Calculated properties

According to r²SCAN, Au7In6Sn2 (space group R3, rhombohedral) has an electronic density of states near the Fermi level (within about 0.4 eV) of 0.382 states/eV per atom.
According to TASK, Hf2CrIn (space group P4/mmm, tetragonal) has an electronic density of states near the Fermi level (within about 0.4 eV) of 0.566 states/eV per atom.
At the r2SCAN+D3(BJ) level, Cu2TiTe3 (space group P21/m, monoclinic) shows an electronic density of states near the Fermi level (within about 0.4 eV) of 0.266 states/eV per atom.
At the HSE level, neutral hydrogen at an interstitial site (H_i) in CrAl (space group P4/nmm, tetragonal) (periodic cell with 32 atoms) shows an electronic density of states near the Fermi level (within about 0.4 eV) of 0.302 states/eV per atom.